CH3N(CH3)CHCH2 adsorbed on Al-terminated Ni2Al3(10-11) | detailed balance with unit sticking on RPBE//rev-vdW-DF2 (remark: the same calculation in rev-vdW-DF2 missed its lab check on binding energies) | log10 of the desorption rate constant in s⁻¹ (200 °C) 7.7 | log10 of the desorption rate constant in s⁻¹ (300 °C) 9.7 | log10 of the desorption rate constant in s⁻¹ (400 °C) 11.1
Hacac adsorbed on Al/Cu-terminated θ-CuAl2(101), Hacac: acetylacetone (enol) | detailed balance with unit sticking on optB88-vdW//rev-vdW-DF2 (remark: the same calculation in rev-vdW-DF2 missed its lab check on binding energies) | log10 of the desorption rate constant in s⁻¹ (200 °C) 4.0 | log10 of the desorption rate constant in s⁻¹ (300 °C) 6.5 | log10 of the desorption rate constant in s⁻¹ (400 °C) 8.3
Al(CH3CH(CH2)CH3)F2 adsorbed on Al-terminated NiAl(100) | detailed balance with unit sticking on optB88-vdW//rev-vdW-DF2 (remark: the same calculation in rev-vdW-DF2 missed its lab check on binding energies) | log10 of the desorption rate constant in s⁻¹ (200 °C) -10.6 | log10 of the desorption rate constant in s⁻¹ (300 °C) -5.6 | log10 of the desorption rate constant in s⁻¹ (400 °C) -2.1